Computed values

Compound, Space group, experimental value, Theory, Result
tetragonal CaMn2Si2C, P4/mmm, -, DFT-r2SCAN, calcium 3d density of states at the Fermi energy per eV per calcium atom 0.26; manganese 3d density of states at the Fermi energy per eV per manganese atom 0.71; silicon 3p density of states at the Fermi energy per eV per silicon atom 0.31; carbon 2p density of states at the Fermi energy per eV per carbon atom 0.097
Zr12AuIn3, P4/mmm, -, DFT-r2SCAN, small-sphere absorption in water over the 400–700 nm range 17 μm²/μm³; small-sphere absorption in water over the 700–1350 nm range 4.1 μm²/μm³
Tl2CdSnO6, R3, -, r²SCAN shifted to the HSE06 gap, n∞ 2.32; ion-clamped dielectric constant 5.38; index of refraction at 589 nm 2.57; long-wavelength Δn 0.091; 589 nm birefringence 0.069; absorption threshold for vertical transitions at α = 1 μm⁻¹ 1.60 eV
trigonal sodium magnesium oxide (Na14Mg2O9), P-3, -, DFT-r2SCAN, avg. Bader vol. (Na) 9.2 Å^3; avg. Bader vol. (Mg) 5.3 Å^3; avg. Bader vol. (O) 22.9 Å^3
monoclinic Rb2SrP2O6, C2/m, -, DFT-r2SCAN, mh at 13° to [001] 0.90 mₑ; effective hole mass parallel to b 2.3 mₑ; effective mass of holes at 13° to the bc-plane normal 3.4 mₑ
K2PbGeO4, Pmn21, -, DFT-r2SCAN, CBM effective mass 0.79 mₑ
Ca4Ag2ZnIn, R-3m, -, DFT-r2SCAN, imaginary part of the interband dielectric function at 3 eV 7.9; imaginary part of the interband dielectric function at 5 eV 3.9
monoclinic intermetallic Ca4Ag2Au5, P2/m, -, DFT-r2SCAN, ħω_p 4.69 eV; r.m.s. Fermi speed 7.77 ×10⁵ m/s; ρλ 18.4 ×10⁻¹⁶ Ω m²; lowest free-carrier plasma energy 4.36 eV; largest principal plasma frequency 5.21 eV; product of resistivity and electron mean free path along the most favourable axis 15.1 ×10⁻¹⁶ Ω m²
LiNd6O4(BO3)3F2, C2/c, -, DFT-r2SCAN, VB1–VB2 splitting 0.00 eV
orthorhombic intermetallic SrPdBi3, Pmn21, -, r²SCAN+rVV10, theoretical band gap in the presence of spin-orbit coupling 0.00 eV
triclinic cesium lithium neptunium sulfide (Cs2LiNp3S8), P1, -, r²SCAN+rVV10 shifted to the HSE06 gap, theoretical absorption onset relative to the band gap 0.14 eV; absorption threshold for vertical transitions at α = 10 μm⁻¹ 1.83 eV; α_dir(589 nm) 9.2 per μm; ideal solar cell efficiency for a 0.5 μm thick absorber with direct absorption only 28.0 %
orthorhombic calcium sulfite (CaSO3), Ama2, CaSO3 (phase not stated): formation enthalpy = -1159.4 kJ/mol (298 K), DFT-r2SCAN, enthalpy of formation -2.26 eV atom⁻¹